First-principles data

Crystal  Symmetry  Case  Functional  Remark  ΔEf [eV/atom]
InBiSb2S3Te3  Cm  Cm order with 67% unlike pairs  r2SCAN meta-GGA  doubtful: it includes the strain energy of another functional's geometry  -0.28
CuAu-ordered copper aluminum disulfide  -  -  PET-OMat-S (machine-learned potential)  -  -0.81
iron antimonate (FeSbO4)  I4_1md, tetragonal  -  TPSS  doubtful: it includes the strain energy of another functional's geometry  -1.37
AsCoRu  F-43m, cubic  -  rSCAN  doubtful: it includes the strain energy of another functional's geometry  0.05
AlCTiW  P-3m1, trigonal  -  r2SCAN meta-GGA  -  -0.44
Sr2ZnPBi  P21/m  -  DFT (PBEsol)  -  -0.83
Al5AsIn2P6  R3m, rhombohedral  -  DFT (PBEsol)  -  -0.43
F8K6Sr  R-3, rhombohedral  -  LAK  doubtful: it includes the strain energy of another functional's geometry  -3.17